{"formula": "HgMgTe2", "sg": "Cm, #8", "xc": "TASK", "orientationally averaged effective hole mass (harmonic average) [mₑ]": 0.337}
{"formula": "Co2ReTi3", "sg": "P4/mmm, #123", "xc": "HISS", "calculated band gap [eV]": 0.00}